DFT results

WC run on BaCa8As2P4 in P1 (remark: doubtful: it includes the strain energy of another functional's geometry) finished: enthalpy of mixing ΔH_mix from the R-3 end members BaCa8As6 and BaCa8P6 = 1.527 meV per atom
HSE06 run on BaCa8AsP5 in P1 (remark: doubtful: it includes the strain energy of another functional's geometry) finished: enthalpy of mixing ΔH_mix from the R-3 end members BaCa8As6 and BaCa8P6 = 1.119 meV per atom